PBE0 gives MgAlGaSnAs4 [I-4] an incompressibility of 64 GPa.
PET-OMat-S (machine-learned potential) gives trigonal ordered Mg$_{0.25}$Hg$_{0.25}$Zn$_{0.5}$Te [P3m1, no. 156] an incompressibility of 37 GPa.
MACE-MPA-0+D3(BJ) (machine-learned potential) gives rhombohedral ordered ScSi$_{0.5}$Ge$_{0.5}$Te$_3$ [R3, no. 146] an incompressibility of 29 GPa.
LDA predicts that rhombohedral MgY$_2$SnO$_6$ [R$\bar{3}$, no. 148] has an incompressibility of 116 GPa.
PET-OMAD-S (machine-learned potential) predicts that rhombohedral InGa$_6$P$_7$ [R3m, no. 160] has an incompressibility of 76 GPa.
PET-MAD-S 1.6+D3(BJ) (machine-learned potential) predicts that YGe2NbO8 [I-4] has an incompressibility of 207 GPa.
PBEsol predicts that monoclinic Mg$_3$PCl$_3$ [Pm, no. 6] has an incompressibility of 17 GPa.
r²SCAN gives Sc5InN6 [P-3m1] an incompressibility of 208 GPa.
MACE-MPA-0 (machine-learned potential) predicts that rhombohedral MnZnSn$_2$O$_6$ [R3, no. 146] has an incompressibility of 145 GPa.
MACE-MPA-0 (machine-learned potential) gives cubic Nb$_2$VMn [Fm$\bar{3}$m, no. 225] an incompressibility of 193 GPa.
PET-OMAD-S (machine-learned potential) predicts that trigonal YAlN$_2$ [P3m1, no. 156] has an incompressibility of 126 GPa.
HSE06 gives orthorhombic ordered Sn$_{0.25}$Ge$_{0.125}$Si$_{0.625}$ [Cmm2, no. 35] an incompressibility of 77 GPa.
PET-MAD-S 1.6 (machine-learned potential) gives trigonal Mg$_2$Au$_3$Sb [P$\bar{3}$m1, no. 164] an incompressibility of 74 GPa.
LDA predicts that orthorhombic ordered Hg$_{0.25}$Cd$_{0.25}$Zn$_{0.5}$Se [Pmm2, no. 25] has an incompressibility of 63 GPa.
PBEsol predicts that LiRuSb2O6 [R3] has an incompressibility of 73 GPa.
HSE06 gives In4PSb3 [P3m1] an incompressibility of 48 GPa.
PBEsol gives tetragonal Mg$_2$TiCd [P4/mmm, no. 123] (remark: not the ground state) an incompressibility of 63 GPa.
PBEsol predicts that cubic BaAl [Pm$\bar{3}$m, no. 221] has an incompressibility of 26 GPa.
SevenNet-l3i5 (machine-learned potential) gives Sr3Fe2O5 [Immm] an incompressibility of 88 GPa.
PET-OMAD-S (machine-learned potential) predicts that orthorhombic Ca$_3$SnSe$_4$ [Cmmm, no. 65] has an incompressibility of 51 GPa.
PET-OMAD-S (machine-learned potential) gives tetragonal CdBeSe$_2$ [I$\bar{4}$2d, no. 122] an incompressibility of 62 GPa.
PBEsol gives ZrNiCuAl [F-43m] an incompressibility of 155 GPa.
PET-OMat-S (machine-learned potential) predicts that orthorhombic In$_2$GaBP$_3$Sb [Amm2, no. 38] has an incompressibility of 66 GPa.
PET-MAD-S 1.6 (machine-learned potential) predicts that trigonal Cs$_2$KI$_3$ [P$\bar{3}$m1, no. 164] has an incompressibility of 10 GPa.